DFT results

Q: What does DFT (r2SCAN) give for Mg on Ga's site next to interstitial H in zinc-blende GaAs (space group F-43m) (charge 0, Cs symmetry, local vibrational mode: the 5th highest of 5, shared by the defect's Mg and H) (remark: the cell may be too small)?
A: The harmonic wavenumber is 348 cm-1 and the harmonic wavenumber (²⁶Mg in place of ²⁴Mg at the defect's Mg) is 344 cm-1.

Q: What does r²SCAN+rVV10 give for the band of the O-H stretch of weakly hydrogen-bonded OH bonded to Si (the lower in wavenumber of 2 such; one mode per cell) at the reacting site after the step O-Ru(C5H5)* + HCOOH → O-Ru(O2CH)* + CpH (earlier: RuCp2 binds at O-H and loses Cp as CpH) on α-cristobalite SiO2(101) with 4.9 single silanols per nm² (1.6 nm² cell) (remark: such values missed their lab check in r2SCAN+rVV10; the product may have lower forms)?
A: The harmonic wavenumber is 3695 cm-1 and the harmonic wavenumber with D in place of H is 2692 cm-1.

Q: What does rev-vdW-DF2 give for the band of the bend of OH bonded to Ga (the higher in wavenumber of 2 such; one mode per cell) at the reacting site before the step O-H* + AlMe3 → O-AlMe2* + CH4 on amorphous InGaZnO4 with 6.9 OH per nm² (1.2 nm² cell) (remark: such values missed their lab check in r2SCAN+rVV10; one small patch, and a learned potential made the glass)?
A: The harmonic wavenumber is 872 cm-1.

Task: estimate the DFT (r2SCAN) result for a F-for-N substitution paired with a Be-for-Ga substitution in hexagonal GaN (charge -1, C1 but nearly Cs symmetry, local vibrational mode: the 2nd highest of 4, in a phonon gap) (remark: its lab check passed, but had no case like this).
Answer: harmonic wavenumber 479 cm-1

Task: estimate the DFT (r2SCAN) result for a substitutional N dopant paired with a substitutional C dopant in diamond-cubic Ge (at the measured lattice, charge -3, C1 symmetry, local vibrational mode: the 5th highest of 5).
Answer: harmonic wavenumber 312 cm-1, harmonic wavenumber (¹⁵N in place of ¹⁴N at the defect's N) 307 cm-1 and harmonic wavenumber (¹³C in place of ¹²C at the defect's C) 311 cm-1

Task: estimate the r²SCAN+rVV10 result for the band of the symmetric Mo-O stretch of O bonded to In and Mo (one mode per cell) at the reacting site after the step O-H* + MoO2Cl2 → O-MoO2Cl* + HCl on hydroxylated (111) facet of bixbyite-structured In2O3 with 3.4 bridged OH groups/nm² (cell area 1.8 nm²) (remark: such values missed their lab check in r2SCAN+rVV10; the product may have lower forms).
Answer: harmonic wavenumber 967 cm-1 and harmonic wavenumber with D in place of H 967 cm-1

Task: estimate the r²SCAN+rVV10 result for the band of the symmetric Si-H stretch of SiH2 bonded to two Ge (one mode per cell) at the reacting site before the step SiH2* → SiH* + H* (bridging neighbouring atoms of two dimers in one row (Ge and Ge)) on otherwise clean Si(001)-2×1 (2.4 nm² cell).
Answer: harmonic wavenumber 2159 cm-1, anharmonic wavenumber (Morse estimate) 2079 cm-1 and harmonic wavenumber with D in place of H 1544 cm-1

Task: estimate the PBEsol at r²SCAN's lattice result for H in an interstitial position paired with a Ti-for-Hf substitution in polar orthorhombic HfO2 (space group #29) (charge -3, C1 symmetry, local vibrational mode: the 3rd highest of 3).
Answer: harmonic wavenumber 1016 cm-1

Task: estimate the r²SCAN+rVV10 result for a gain peak (mostly the C-H stretch of CH bonded to two C and Ru) in the infrared difference spectrum (after less before, reacting groups only, field normal to the surface, 20 cm-1 line width) of the step RuCp2 → C10H9Ru* + H* (RuCp2 dissociates at a C-H bond of a ring) on bare Ru(0001) (1.0 nm² cell) (remark: such values missed their lab check in r2SCAN+rVV10; the product may have lower forms).
Answer: harmonic wavenumber 3232 cm-1

Task: estimate the rev-vdW-DF2 result for the band of the rock of CH3 bonded to Al (mixed with the rock of CH3 bonded to Al and Mo; the higher in wavenumber of 2 such; one mode per cell) at the reacting site after the step AlHMe2 → AlMe2* + H* on clean Mo(110) surface (cell area 1.1 nm²) (remark: such values missed their lab check in r2SCAN+rVV10; the product may have lower forms).
Answer: harmonic wavenumber 671 cm-1

Q: What does HSE06 at r²SCAN's lattice give for a Si-for-Zr substitution paired with a Si-for-Zr substitution in monoclinic ZrO2 (space group #14) (charge +1, C1 symmetry, local vibrational mode: the 2nd highest of 3) (remark: its lab check passed, but had no case like this)?
A: The harmonic wavenumber (72-site cell, one k-point) is 942 cm-1.

Task: estimate the DFT (r2SCAN) result for an O vacancy defect paired with an Al-for-La substitution in A-type La2O3 (charge +2, at a 6-fold site of O, 4-fold site of O and a 4-fold site of O, C1 symmetry, local vibrational mode: the 4th highest of 4) (remark: its lab check passed, but had no case like this).
Answer: harmonic wavenumber 603 cm-1 and harmonic wavenumber (¹⁸O in place of ¹⁶O at an O 1.82 Å from the defect's Al) 589 cm-1

Q: What does DFT (r2SCAN) give for a Si antisite on the N site paired with a Mg-for-Si substitution in β-Si3N4 (charge -1, C1 symmetry, local vibrational mode: the 6th highest of 6, mostly of atoms other than the defect's Mg, in a phonon gap) (remark: its lab check passed, but had no case like this; the structure may be metastable in r2SCAN)?
A: The harmonic wavenumber is 808 cm-1.

Task: estimate the DFT-PBEsol result for the band of the skeletal bend at CH bonded to two C and Ir (mixed with the skeletal bend at Ir bonded to two C and 9 Ir; bend of CH bonded to two C and Ir; the highest in wavenumber of 3 such; 2 modes per cell) at the reacting site before the step C5H5* + H* → CpH (earlier: CpH dissociates at a bond to H) on clean Ir(111) surface (cell area 1.0 nm²) (remark: such values missed their lab check in r2SCAN+rVV10).
Answer: harmonic wavenumber (intensity-weighted mean) 747 cm-1

Q: What does DFT-PBEsol give for the band of the symmetric C-H stretch of CH3 bonded to Si (3 modes per cell) at the reacting site after the step SiMe3(NMe2) → SiMe3* + NMe2* on pristine InAs(110) (cell area 1.6 nm²) (remark: the product may have lower forms)?
A: The harmonic wavenumber (intensity-weighted mean) is 2914 cm-1.

Q: What does DFT-PBEsol give for the band of the C-H stretch of CH bonded to two C and Ta (one mode per cell) at the reacting site after the step RuCp2 → Ru(C5H5)* + C5H5* on clean Ta(110) surface (cell area 1.2 nm²) (remark: such values missed their lab check in r2SCAN+rVV10; the product may have lower forms)?
A: The harmonic wavenumber is 3123 cm-1.

Task: estimate the r²SCAN+rVV10 result for the band of the symmetric N-C stretch of CH3 bonded to N (3 modes per cell) at the reacting site after the step N-H* + Hf(NMe2)4 → N-Hf(NMe2)3* + HNMe2 on AlN(10-10) with 1 ML NH2 atop surface Al and 1 ML H atop surface N (one per site) (cell area 0.9 nm²) (remark: noisy force constants; the product may have lower forms).
Answer: harmonic wavenumber (intensity-weighted mean) 968 cm-1 and harmonic wavenumber with D in place of H 833 cm-1

Q: What does DFT-PBEsol give for a C-for-S substitution paired with a C-for-S substitution in 2H-MoS2 (2H polytype, at the measured lattice, charge -1, D3h symmetry, local vibrational mode: the 3rd highest of 5, shared by the defect's C and C, 2-fold degenerate)?
A: The harmonic wavenumber is 635 cm-1.

Task: estimate the DFT (r2SCAN) result for Mg on C's site next to interstitial C in C (space group Fd-3m) (charge -1, C1 but nearly Cs symmetry, further mode above the host's phonon bands: the 2nd highest of 3, largest on a C with 4 C as neighbours).
Answer: harmonic wavenumber 1444 cm-1

Task: estimate the rev-vdW-DF2 result for the band of the bend of OH bonded to two Al and Ru (the 2nd highest in wavenumber of 3 such; one mode per cell) at the reacting site after the step O-H* + Ru(EtCp)2 → O-Ru(EtCp)* + EtCpH on hydroxyl-covered (0001) face of alpha-Al2O3 with 15.3 bridged OH groups/nm² (cell area 1.4 nm²) (remark: such values missed their lab check in r2SCAN+rVV10; the product may have lower forms).
Answer: harmonic wavenumber 1028 cm-1

Q: What does rev-vdW-DF2 give for the band of the antisymmetric Rh-C stretch of C bonded to O and three Rh (mixed with the skeletal bend at C bonded to O and three Rh; one mode per cell) at the reacting site after the step Ni(CO)4 → Ni(CO)3* + CO* on clean Rh(111) surface (cell area 1.0 nm²) (remark: such values missed their lab check in r2SCAN+rVV10; the product may have lower forms)?
A: The harmonic wavenumber is 303 cm-1.

Q: What does DFT (r2SCAN) give for As on Si's site next to interstitial N in 4H-SiC (space group P63mc) (4H polytype, charge +1, C1 symmetry, local vibrational mode: the 3rd highest of 4) (remark: may lie within the host's longitudinal optical band)?
A: The harmonic wavenumber is 1012 cm-1 and the harmonic wavenumber (¹³C in place of ¹²C at a C 1.35 Å from the defect's N) is 982 cm-1.

Task: estimate the PBEsol at r²SCAN's lattice result for B on Si's site next to N on O's site in Si2N2O (space group Cmc21) (charge +2, C1 symmetry, local vibrational mode: the highest of 2, shared by the defect's B and N) (remark: its lab check passed, but had no case like this; the ground state's spin is unsure).
Answer: harmonic wavenumber 1455 cm-1

Task: estimate the PBEsol at r²SCAN's lattice result for a P antisite on the In site paired with a Cd-for-In substitution in zinc blende InP (space group #216) (charge +1, Cs symmetry, local vibrational mode: the 3rd highest of 9 found about its light atoms) (remark: further local modes may be missing).
Answer: harmonic wavenumber (64-site cell, one k-point) 366 cm-1